Calculated properties

Within r²SCAN, YSeF in P21/m is found to have a hole mass (along b) of 0.31 m_e, a hole mass (at 11° from the normal to the bc plane) of 1.5 m_e and a hole mass (at 11° from c) of 1.7 m_e.
Within r²SCAN, orthorhombic Ru$_4$Si$_3$ in Pnma, No. 62 is found to have an elastic constant (C11) of 332 GPa, an elastic constant (C12) of 228 GPa, an elastic constant (C13) of 160 GPa, an elastic constant (C22) of 463 GPa, an elastic constant (C23) of 224 GPa and an elastic constant (C33) of 335 GPa.